Calculated properties

K2Pt3Se4 [Fmmm] / LDA (remark: doubtful: it relaxed to a cell whose proportions differ from the given one's by over 8%) / mean atomic volume 24 Å³/atom
monoclinic Cd3HgZn2TeSe5 [Cm] / r2SCAN / harmonic mean of the directional hole effective masses 0.197 m0 / ω_max(Γ) of the simulation cell 207.6 cm^-1 / alloy formation enthalpy from the Cm parent compounds Cd3HgZn2Te6 and Cd3HgZn2Se6 7.771 meV/atom
orthorhombic zinc silicate [Pbam] / r2SCAN / harmonic mean of the directional hole effective masses 1.163 m0
rhombohedral RbSrCaO6I [R3], at 2.5 GPa / HSE06 / mean atomic volume 16 Å³/atom